Computed values

Crystal & Space group & Case & Theory & Result & measured \\
\hline
trigonal Se & P3$_2$21 & uniaxial [0001] strain of -1% & PBEsol+D3(BJ) & directional harmonic mean hole mass ⟨1/m$_h$*⟩⁻¹ 0.216 m₀ & unstrained Se (trigonal, P3121): hole mass = 1.4 m_e (density-of-states) \\
CoPt$_3$Ni$_4$Si$_8$ & Cm & - & SevenNet-0 (machine-learned potential) & V/N 13.4 A^3/atom & - \\